First-principles data

r2SCAN-L predicts that V_Ta (q = 0) in HfTaAl4 in F-43m (24-atom supercell) has a density of states within about 0.4 eV of the Fermi level of 0.512 states/eV per atom.
DFT-r2SCAN predicts that the (10-10) surface of CaZnSn in P63mc (8.0 Å film) has a surface energy of 1.23 J/m².
DFT-r2SCAN gives Al substituting for Ga in Sc4Rh2Ga in R-3m (1 in 4) a substitution energy of 0.37 eV.
DFT-r2SCAN predicts that Cd2SnSe4 in I-4 has a hole mass (harmonic mean over directions) of 0.325 m_e.